Task: estimate the DFT-PBEsol result for Al8N2P4SbAs (Fmm2) (+4.5% uniaxial strain along [001]).
Answer: atomic volume 19 Å³ per atom

Q: What does DFT-r2SCAN give for Hf₂ZrCo (Cmc2₁, #36) (uniaxial strain ε = -1.6% along [100])?
A: The N(E) within ~0.2 eV of EF is 1.137 states/eV per atom, the E_strained − E_unstrained is 1.432 meV per atom and the stress along the uniaxial loading direction (positive for tension) is -1.801 GPa.

Q: What does DFT-HSE06 give for Ba₄NiAsO₈ (Cmmm, #65)?
A: The magnetic moment is 0.1 μB per atom.

Task: estimate the DFT-r2SCAN result for Mg₂CuAlTe₄ (I-42m, #121).
Answer: effective mass of electrons 0.18 m_0

Task: estimate the EV93 result for BiNS₂F₆ (Cmmm, #65) (under +0.75% shear between [100] and [010]).
Answer: calculated minimum direct band gap 2.236 eV

Q: What does r2SCAN+rVV10 give for ZnAt₂ (I-42d, #122)?
A: The effective mass of electrons is 0.23 m_0.

Q: What does DFT-PBEsol give for double perovskite Ba₂CaWO₆ (Fm-3m, #225)?
A: The lowest q = 0 optical phonon frequency ν_opt (minus sign if imaginary) is -102.1 cm^-1.

Q: What does vdW-DF2 give for CaSiF6 (R-3) (-2% uniaxial strain along [0001])?
A: The calculated minimum direct band gap is 7.262 eV.

Task: estimate the DFT-PBEsol result for GeSi₅ (R32, #155).
Answer: stiffness matrix element C33 203.6 GPa, stiffness matrix element C44 46.03 GPa, Poisson's ratio (Voigt–Reuss–Hill average) 0.231, empirically predicted hardness HV 8.879 GPa, polycrystalline longitudinal elastic wave velocity vl 7.652 km s⁻¹ and transverse acoustic velocity vT in polycrystalline form 4.524 km s⁻¹

Task: estimate the DFT (LDA) result for NbMo₂Se₄Te₂ (P3m1, #156).
Answer: N(E) within ~0.2 eV of EF 0.466 states/eV per atom

Task: estimate the DFT-HSE06 result for Hf2ZrMoN2 (Amm2).
Answer: calculated band gap Eg 0.0 eV

Task: estimate the DFT-PBEsol result for KBe2BO3F2 (R-3c).
Answer: formation energy -2.9 eV per atom

Task: estimate the M05 result for MgZn₅S₆ (C222, #21) (uniaxial strain ε = -1% along [001]).
Answer: 589 nm reflectivity 13.73 %, RI at 589 nm 2.177, extinction coefficient κ (λ = 589 nm) 0.000, RI at 193 nm 3.049 and extinction coefficient κ (λ = 193 nm) 0.704

Q: What does DFT-PBEsol give for Ti₅VFe₆ (Immm, #71)?
A: The calculated band gap Eg is 0.0 eV.

Task: estimate the DFT-HSE06 result for NiTa₂Cl₁₂ (P-1, #2) (uniaxial strain ε = -2.4% along [100]).
Answer: calculated band gap Eg 3.6 eV

Q: What does DFT-r2SCAN give for AgC₂N₃ (Pnma, #62) (+3% equibiaxial strain in (001)) (remark: doubtful)?
A: The directionally averaged hole effective mass (harmonic mean) is 1.206 m_0.